At the HISS level, a vanadium dopant on a silicon site complexed with a silicon vacancy defect in 4H-silicon carbide (first defect on the hexagonal (h) and second on the cubic (k) Si site, net magnetic moment 1 μB when the charge is 0 and 2 μB when it is -1) (remark: the same atoms are lower as another defect; the spin is unsure; may be a broken-symmetry spin state; such values missed their lab check) shows a vertical PL energy, conduction band electron captured by the defect at q = 0 of 1.40 eV, a vertical defect-to-conduction-band transition energy, initial charge -1 of 2.01 eV, a vertical luminescence energy for valence-band hole capture, initial defect charge -1 of 1.67 eV and a vertical photoionization energy for hole emission from charge state 0 of 2.28 eV.

According to HSE06, a ruthenium dopant on a titanium site (RuTi) in rutile (titanium dioxide) (net magnetization 1 μB (q = -1), 0 μB (q = -2)) (remark: depends on the cell's size; such energies were too low in their lab check) has a vertical PL energy, conduction band electron captured by the defect at q = -1 of 0.14 eV and a vertical defect-to-conduction-band transition energy, initial charge -2 of 1.22 eV.

At the r2SCAN level, an aluminum dopant on a hafnium site (AlHf) in ferroelectric orthorhombic hafnia (net magnetization 1 μB (q = 0), 0 μB (q = -1)) (remark: the same atoms are lower as another defect; such energies were too low in their lab check) shows a vertical PL energy, conduction band electron captured by the defect at q = 0 of 3.28 eV and a vertical photoionization energy for hole emission from charge state 0 of 1.66 eV.

At the HISS level, a rhodium dopant on a gallium site (RhGa) in monoclinic gallium(III) oxide (gallium site having 6 oxygen neighbours, mean distance 2.00 Å, excess of spin-up over spin-down worth 1 μB at charge +1 and 0 μB at charge 0) (remark: the host also self-traps holes; such values missed their lab check) shows a vertical luminescence energy for valence-band hole capture, initial defect charge 0 of 1.03 eV and a vertical photoionization energy for hole emission from charge state +1 of 2.70 eV.

At the HISS level, a carbon–hydrogen defect pair (C_O–H_i) in c-indium(III) oxide (net magnetization 1 μB (q = +2), 0 μB (q = +1)) (remark: it has rearranged away from the named sites; one charge is never the lowest (negative U); the host also self-traps holes; such values missed their lab check) shows a vertical luminescence energy for valence-band hole capture, initial defect charge +1 of 1.55 eV.

According to HSE06, a carbon–copper defect pair (C_O–Cu_i) in α-quartz silica [P3_221] (N↑ − N↓ equivalent to 1 μB at q = 0 and 0 μB at q = -1, higher-lying local minimum at q = -1) (remark: such energies were too low in their lab check) has a vertical PL energy, conduction band electron captured by the defect at q = 0 of 1.26 eV, a vertical defect-to-conduction-band transition energy, initial charge -1 of 3.34 eV, a vertical luminescence energy for valence-band hole capture, initial defect charge -1 of 4.48 eV and a vertical photoionization energy for hole emission from charge state 0 of 6.56 eV.

According to DD-r²SCAN, an yttrium dopant on a germanium site (YGe) in rutile germania (net magnetization 1 μB (q = 0), 0 μB (q = -1)) (remark: such values missed their lab check) has a vertical PL energy, conduction band electron captured by the defect at q = 0 of 2.49 eV and a vertical photoionization energy for hole emission from charge state 0 of 2.51 eV.

At the r2SCAN level, the tungsten interstitial (W_i) in corundum (aluminum oxide) (net magnetization 1 μB (q = +5), 0 μB (q = +4)) (remark: one charge is never the lowest (negative U); the same atoms are lower as another defect; it has rearranged away from the named sites; a lower electronic state was found; an unsure charge correction; such energies were too low in their lab check) shows a vertical PL energy, conduction band electron captured by the defect at q = +5 of 3.48 eV, a vertical defect-to-conduction-band transition energy, initial charge +4 of 7.02 eV, a vertical luminescence energy for valence-band hole capture, initial defect charge +4 of 0.13 eV and a vertical photoionization energy for hole emission from charge state +5 of 3.67 eV.

At the DD-r²SCAN level, a carbon–hydrogen defect pair (C_O–H_i) in ordered Hf0.5Zr0.5O2 [Pc] (2Hf+2Zr-coordinated O site (mean 2.19 Å), net spin polarization 1 μB in the 0 charge state and 0 μB in the -1 charge state, 0 state taken in its metastable configuration) (remark: one charge is never the lowest (negative U); such values missed their lab check) shows a vertical PL energy, conduction band electron captured by the defect at q = 0 of 2.31 eV and a vertical defect-to-conduction-band transition energy, initial charge -1 of 4.47 eV.

According to HISS, a carbon dopant on an oxygen site (CO) in hexagonal lanthana (net magnetization 2 μB (q = 0), 1 μB (q = -1)) (remark: the host also self-traps holes; such values missed their lab check) has a vertical luminescence energy for valence-band hole capture, initial defect charge -1 of 2.92 eV and a vertical photoionization energy for hole emission from charge state 0 of 4.48 eV.

At the DD-r²SCAN level, an arsenic–zinc defect pair (AsSi–ZnSi) in silicon (Si) (net magnetization 1 μB (q = 0), 0 μB (q = -1)) (remark: such values missed their lab check) shows a vertical PL energy, conduction band electron captured by the defect at q = 0 of 0.71 eV, a vertical defect-to-conduction-band transition energy, initial charge -1 of 0.92 eV, a vertical luminescence energy for valence-band hole capture, initial defect charge -1 of 0.23 eV and a vertical photoionization energy for hole emission from charge state 0 of 0.44 eV.

According to HSE06, a lithium–fluorine defect pair (Li_Ga–F_i) in gallium nitride (GaN) (net magnetization 1 μB (q = 0), 0 μB (q = -1)) (remark: the same atoms are lower as another defect; such energies were too low in their lab check) has a vertical PL energy, conduction band electron captured by the defect at q = 0 of 1.40 eV, a vertical defect-to-conduction-band transition energy, initial charge -1 of 2.85 eV, a vertical luminescence energy for valence-band hole capture, initial defect charge -1 of 0.36 eV and a vertical photoionization energy for hole emission from charge state 0 of 1.81 eV.

According to HISS, a platinum dopant on a zirconium site (PtZr) in monoclinic zirconium dioxide [P2_1/c] (N↑ − N↓ equivalent to 1 μB at q = -1 and 0 μB at q = -2, higher-lying local minimum at q = -2) (remark: one charge is never the lowest (negative U); such values missed their lab check) has a vertical PL energy, conduction band electron captured by the defect at q = -1 of 0.43 eV and a vertical defect-to-conduction-band transition energy, initial charge -2 of 3.03 eV.

According to HSE06, P on Si's site next to a vacancy of N in β-Si3N4 [P63/m] (on the N site with 3 Si neighbours at a mean 1.74 Å, net spin 0 μB at charge 0 and 1 μB at charge -1) (remark: one charge is never the lowest (negative U); such energies were too low in their lab check) has a vertical PL energy, conduction band electron captured by the defect at q = 0 of 0.49 eV, a vertical defect-to-conduction-band transition energy, initial charge -1 of 2.60 eV, a vertical luminescence energy for valence-band hole capture, initial defect charge -1 of 3.17 eV and a vertical photoionization energy for hole emission from charge state 0 of 5.28 eV.

According to r2SCAN, a copper dopant on a silicon site (CuSi) in zinc-blende Si0.5Ge0.5 (atomically ordered alloy, net magnetization 0 μB/cell (q = -1), 1 μB/cell (q = -2)) (remark: the spin is unsure; such energies were too low in their lab check) has a vertical PL energy, conduction band electron captured by the defect at q = -1 of 0.16 eV, a vertical defect-to-conduction-band transition energy, initial charge -2 of 0.27 eV, a vertical luminescence energy for valence-band hole capture, initial defect charge -2 of 0.51 eV and a vertical photoionization energy for hole emission from charge state -1 of 0.61 eV.